WO2F2 (Cmcm), electrons by r2SCAN+SOC -> thermopower at 300 K for a doping level of 1e+18 cm⁻³ -584 uV/K, thermopower at 300 K for a doping level of 1e+19 cm⁻³ -386 uV/K, thermopower at 300 K for a doping level of 1e+20 cm⁻³ -189 uV/K, thermopower at 300 K for a doping level of 1e+21 cm⁻³ -35 uV/K
RbVF4·2H2O (C2/c) by r2SCAN+U and HSE06 -> high-frequency dielectric constant ε∞ 2.11, ionic permittivity 3.43, optical refractive index 1.45, linear birefringence 0.033, R (below Eg) 0.034, electronic contribution to the polarizability 9.09 Å³ per formula unit
SrVO3Cl (Pnma), at 600 K by r²SCAN -> size of cubic forces relative to harmonic forces in per cent for classical thermal motion 21, percentage of the inverse lifetime of heat-carrying phonons due to four-phonon collisions 18, percentage of κ_lat carried by phonon coherences 34
Fe-Al compound FeAl2 (Fddd) by r²SCAN -> rms atomic displacement of iron per Cartesian direction at 0 K 0.039 Å, rms atomic displacement of aluminum per Cartesian direction at 0 K 0.049 Å
MoTe2 (P-6m2) by r2SCAN+SOC (remark: The undoped crystal's own electrons and holes change the coefficient by 10 μV/K or more up to 10¹⁹ per cm³ at 900 K, and the second set's often at heavier doping and lower temperature too. Those values hang on the gap, and on giving electrons and holes the same relaxation time. r2SCAN usually makes a gap too narrow. HSE06 gives these bands a gap of 1.17 eV) -> intrinsic Seebeck coefficient at 600 K -288 uV/K, intrinsic Seebeck coefficient at 900 K -185 uV/K
calcium silver palladium fluoride (CaAg2PdF6) (C2/m), holes by HSE06+SOC (remark: The holes are so heavy that they may hop rather than move in bands, which the calculation assumes) -> thermopower at 300 K for a doping level of 1e+18 cm⁻³ 779 uV/K, thermopower at 300 K for a doping level of 1e+19 cm⁻³ 580 uV/K, thermopower at 300 K for a doping level of 1e+20 cm⁻³ 382 uV/K, thermopower at 300 K for a doping level of 1e+21 cm⁻³ 182 uV/K
GeSbTe3 (R3m) by PBEsol+SOC -> ħΩ_p 4.8 eV, root-mean-square Fermi velocity 0.69 ×10⁶ m/s, density of states at the Fermi level for both spins 0.53 per eV per atom, electron–phonon coupling constant λ 0.59, transport electron-phonon coupling constant 0.63, λtr-weighted median phonon energy 8.3 meV
indium fluoride (InF2) (C2/c), at 300 K by r²SCAN -> frequency ω at which the normalized cumulative κL reaches 50% 39 cm⁻¹, frequency ω at which the normalized cumulative κL reaches 90% 390 cm⁻¹
silver tin fluoride (Ag3SnF7) (Cm) by r²SCAN -> single-crystal elastic constant C44 14.7 GPa, single-crystal elastic constant C55 11.1 GPa, single-crystal elastic constant C66 12.4 GPa, single-crystal elastic constant C15 13.8 GPa, single-crystal elastic constant C25 5.1 GPa, single-crystal elastic constant C35 8.9 GPa
lithium germanide (LiGe) (I41/a) by r2SCAN+SOC (remark: The undoped crystal's own electrons and holes change the coefficient by 10 μV/K or more up to 10²⁰ per cm³ at 300 K, up to 10²⁰ at 600 K and up to 10²⁰ at 900 K, and the second set's often at heavier doping and lower temperature too. Those values, of which some even have their sign reversed, hang on the overlap, and on giving electrons and holes the same relaxation time. r2SCAN can close a real gap. HSE06 gives these bands no gap) -> intrinsic Seebeck coefficient at 300 K with DOS scattering 25 uV/K, intrinsic Seebeck coefficient at 600 K with DOS scattering 45 uV/K, intrinsic Seebeck coefficient at 900 K with DOS scattering 47 uV/K
SrVTeO6 (P312) by r²SCAN -> V/N 13.7 Å³/atom
Ba2La2MnW2O12 (R-3m) by r2SCAN+U -> formation energy per atom -2.98 eV per atom